Relaxed structures from a DFT study of a kink in the B step (close-packed, with a triangular microfacet) on the (111) surface of Pt (Fm-3m); unreconstructed, from the vicinal (13 15 7) surface with kinks 9.7 Å apart and terraces 8.0 Å wide

They can include metastable forms, forms that only their symmetry keeps from distorting, and reference structures, such as a clean host or a free molecule. Many lattices were held, and may come from another functional.

A slab (93 Pt atoms), relaxed in PBEsol:
93
Lattice="9.9852 0 0 1.9202 8.0832 0 0 0 29.1" pbc="T T F"
Pt 1.466 3.153 6.213
Pt 8.814 3.764 6.359
Pt 6.18 4.371 6.537
Pt 3.46 4.917 6.665
Pt 10.757 5.607 6.794
Pt 8.05 6.237 6.951
Pt 5.341 6.83 7.09
Pt 2.684 7.428 7.272
Pt 9.951 8.031 7.441
Pt 5.328 0.584 7.607
Pt 2.664 1.244 7.68
Pt 9.926 1.806 7.904
Pt 7.245 2.435 8.088
Pt 4.583 3.084 8.3
Pt 1.931 3.779 8.696
Pt 9.218 4.414 8.879
Pt 6.536 5.061 9.058
Pt 3.872 5.72 9.212
Pt 11.161 6.378 9.385
Pt 8.46 7.013 9.561
Pt 5.759 7.663 9.7
Pt 1.165 0.222 9.877
Pt 8.461 0.851 10.051
Pt 5.774 1.481 10.232
Pt 3.098 2.084 10.443
Pt 10.375 2.714 10.661
Pt 7.679 3.35 10.847
Pt 4.987 3.996 11.025
Pt 2.309 4.65 11.213
Pt 9.607 5.29 11.398
Pt 6.92 5.934 11.578
Pt 4.242 6.592 11.756
Pt 11.535 7.236 11.947
Pt 8.848 7.877 12.125
Pt 4.242 0.426 12.307
Pt 1.552 1.058 12.505
Pt 8.842 1.697 12.693
Pt 6.146 2.335 12.877
Pt 3.46 2.97 13.07
Pt 10.757 3.608 13.262
Pt 8.071 4.247 13.449
Pt 5.382 4.893 13.621
Pt 2.691 5.532 13.791
Pt 9.984 6.172 13.98
Pt 7.296 6.81 14.166
Pt 4.61 7.445 14.362
Pt 0 0 14.55
Pt 7.295 0.638 14.738
Pt 4.61 1.273 14.934
Pt 1.921 1.911 15.12
Pt 9.215 2.551 15.309
Pt 6.524 3.19 15.479
Pt 3.834 3.837 15.651
Pt 1.148 4.475 15.838
Pt 8.446 5.113 16.03
Pt 5.759 5.748 16.223
Pt 3.063 6.386 16.407
Pt 10.353 7.026 16.595
Pt 7.663 7.658 16.793
Pt 3.057 0.207 16.975
Pt 0.37 0.847 17.153
Pt 7.663 1.492 17.344
Pt 4.985 2.149 17.522
Pt 2.298 2.793 17.702
Pt 9.596 3.434 17.887
Pt 6.919 4.087 18.075
Pt 4.227 4.733 18.253
Pt 1.531 5.37 18.439
Pt 8.807 5.999 18.657
Pt 6.131 6.602 18.868
Pt 3.444 7.232 19.049
Pt 10.741 7.861 19.223
Pt 6.147 0.42 19.4
Pt 3.446 1.07 19.539
Pt 0.745 1.705 19.715
Pt 8.034 2.363 19.888
Pt 5.369 3.022 20.042
Pt 2.687 3.669 20.221
Pt 9.975 4.305 20.404
Pt 7.322 4.999 20.8
Pt 4.66 5.648 21.012
Pt 1.979 6.277 21.196
Pt 9.241 6.839 21.42
Pt 6.578 7.499 21.493
Pt 1.954 0.052 21.659
Pt 9.221 0.655 21.828
Pt 6.564 1.253 22.01
Pt 3.855 1.846 22.149
Pt 1.149 2.477 22.306
Pt 8.445 3.167 22.435
Pt 5.725 3.713 22.563
Pt 3.092 4.32 22.741
Pt 10.44 4.93 22.887

A slab (64 Pt atoms), relaxed in PBEsol:
64
Lattice="9.9852 0 0 1.9202 8.0832 0 0 0 23.7" pbc="T T F"
Pt 10.461 4.319 6.213
Pt 7.83 4.932 6.363
Pt 5.194 5.539 6.534
Pt 2.472 6.093 6.656
Pt 9.771 6.778 6.799
Pt 7.063 7.407 6.946
Pt 4.356 7.998 7.082
Pt 9.759 0.516 7.264
Pt 7.038 1.114 7.432
Pt 4.331 1.742 7.587
Pt 1.667 2.4 7.663
Pt 8.936 2.968 7.899
Pt 6.252 3.6 8.066
Pt 3.587 4.246 8.268
Pt 10.924 4.96 8.689
Pt 8.232 5.596 8.885
Pt 5.559 6.232 9.059
Pt 2.89 6.887 9.212
Pt 10.182 7.558 9.402
Pt 5.563 0.104 9.577
Pt 2.866 0.741 9.709
Pt 10.175 1.39 9.886
Pt 7.478 2.028 10.039
Pt 4.791 2.658 10.194
Pt 2.117 3.253 10.402
Pt 9.395 3.882 10.645
Pt 6.703 4.514 10.837
Pt 4.005 5.153 11.007
Pt 11.306 5.817 11.213
Pt 8.622 6.455 11.414
Pt 5.943 7.086 11.582
Pt 3.269 7.749 11.748
Pt 8.636 0.334 11.952
Pt 5.963 0.997 12.118
Pt 3.284 1.628 12.286
Pt 0.6 2.266 12.487
Pt 7.9 2.93 12.693
Pt 5.202 3.57 12.863
Pt 2.511 4.201 13.055
Pt 9.788 4.83 13.298
Pt 7.115 5.426 13.506
Pt 4.427 6.056 13.661
Pt 1.73 6.694 13.814
Pt 9.04 7.342 13.991
Pt 6.342 7.98 14.123
Pt 1.723 0.525 14.298
Pt 9.015 1.196 14.488
Pt 6.347 1.851 14.641
Pt 3.673 2.488 14.815
Pt 0.981 3.123 15.011
Pt 8.318 3.837 15.432
Pt 5.654 4.483 15.634
Pt 2.969 5.115 15.801
Pt 10.238 5.683 16.037
Pt 7.574 6.342 16.113
Pt 4.868 6.97 16.268
Pt 2.146 7.568 16.436
Pt 7.55 0.085 16.618
Pt 4.842 0.677 16.754
Pt 2.134 1.305 16.901
Pt 9.433 1.99 17.044
Pt 6.712 2.544 17.166
Pt 4.076 3.152 17.337
Pt 1.445 3.764 17.487
